Computed values

compound & system & method & ionisation energy [eV] \\
\hline
zinc-blende cadmium oxide & (110) slab, 7.2 Å film & PBEsol & 5.8 \\